## InZn5Mg6 (Imm2, no. 44)
PBEsol results
remark: doubtful: it includes the strain energy of another functional's geometry
enthalpy of mixing ΔH_mix from the P-6m2 end members MgIn and MgZn: -12.61 meV atom⁻¹